Within AM05, LaYPdZn (space group F-43m) is found to have an enthalpy of formation of -0.47 eV atom⁻¹. Within PET-OMAD-S (machine-learned potential), Cs4IF3 (space group Pm-3m) is found to have a Voigt–Reuss–Hill shear modulus of 7.77 GPa, a polycrystalline Young's modulus (Hill) of 19.82 GPa, a frequency of the highest optical mode at Γ in the computed cell of 145.8 cm-1, an isotropic Poisson ratio (VRH) of 0.275, a longitudinal wave velocity of the polycrystalline aggregate of 2.531 km s⁻¹ and a shear sound speed (polycrystalline) of 1.410 km s⁻¹. Within SevenNet-l3i5 (machine-learned potential), SnGeSiO6 (space group P312) (biaxial ε∥ = -1.5%, (0001) plane) (remark: without LO-TO splitting) is found to have a highest optical phonon frequency at Γ of 741 cm-1. Within DFT-LDA, Ta2RuRh (space group Fm-3m) is found to have a density of states within about 0.2 eV of the Fermi energy of 1.483 states/eV per atom and an avg. Fermi velocity vF of 3.274 10⁵ m/s. MgCdSe2 (space group P-4m2) (biaxial ε∥ = -2.4%, (001) plane) was studied in MACE-MPA-0 (machine-learned potential), where its mean atomic volume equals 28.1 Å³ per atom. SrCuH3 (space group Cmc21) was studied in HISS, where its theoretical lowest direct band-gap energy E_dir equals 2.464 eV. Within r2SCAN meta-GGA, CuInSiS4 (space group I-4) (biaxial ε∥ = -1%, (001) plane) is found to have a strain-induced change in total energy of 0.605 meV atom⁻¹ and a mean in-plane stress (negative in compression) of -0.461 GPa. Sr3Ga2Se6 (space group I4/mmm) was studied in SCAN+rVV10, where its enthalpy of formation equals -1.38 eV atom⁻¹. Hf2S (space group P63/mmc) (+1.2% [11-20] uniaxial strain) was studied in SevenNet-l3i5 (machine-learned potential), where its mean atomic volume equals 19.6 Å³ per atom. Within r2SCAN meta-GGA, RuAl7 (space group Pmmm) is found to have a mean atomic volume of 15.1 Å³ per atom. Cd2HgS2Te (space group Imm2) (under biaxial strain of +3% in the (010) plane, other dimensions fixed) was studied in HSE06 hybrid DFT, where its theoretical lowest direct band-gap energy E_dir equals 0.809 eV, its strain-induced change in total energy equals 17.74 meV atom⁻¹ and its mean in-plane stress (negative in compression) equals 3.115 GPa. MoCd4 (space group Im-3m) (in the MoIn4 lattice) was studied in optB86b-vdW+SOC, where its magnetic moment per atom equals 0.43 μB per atom. Within HSEsol, CaYGe2 (space group Amm2) is found to have a theoretical bandgap of 0.00 eV. BaSrNb2O6 (space group Fm-3m) (at 10 GPa) was studied in r2SCAN meta-GGA, where its density of states within about 0.2 eV of the Fermi energy equals 0.228 states/eV per atom. Within r2SCAN meta-GGA, RuPtO4 (space group Cmmm) (remark: without LO-TO splitting) is found to have a highest optical phonon frequency at Γ of 734 cm-1. Ti2RuSi2 (space group Immm) (+1.6% biaxial strain in the (001) plane) was studied in DFT (PBEsol), where its lowest optical phonon frequency at Γ (imaginary shown as negative) equals 145.1 cm-1. Within HSE06+D3(BJ), VZrPtS6 (space group P3m1) is found to have a magnetic moment per atom of 0.11 μB per atom. Within r2SCAN meta-GGA, Pd5Zn2Cu (space group I4/mmm) is found to have a bulk resistivity at room temperature of 8.6 μΩ-cm. Pb2AlNbO6 (space group Pmm2) was studied in DFT (PBEsol) (remark: without LO-TO splitting), where its highest optical phonon frequency at Γ equals 713 cm-1. ScSbFe2O6 (space group R3) was studied in PET-OMat-S (machine-learned potential) (remark: not the ground state), where its B0 equals 161 GPa. Within DD-PBE0, Al3As2Sb (space group I-4m2) is found to have a theoretical lowest direct band-gap energy E_dir of 1.657 eV. Within rVV10, Hg3As2Cl2 (space group P-1) is found to have a B0 of 23 GPa. Within r2SCAN meta-GGA, Fr2MnI4Cl2 (space group I4/mmm) is found to have a frequency of the highest optical mode at Γ in the computed cell of 345.9 cm-1 and a largest local magnetic moment (spin contribution) of 3.475 μ_B. ZnCrF6 (space group R-3) was studied in DFT (PBEsol) (remark: without LO-TO splitting), where its highest optical phonon frequency at Γ equals 628 cm-1.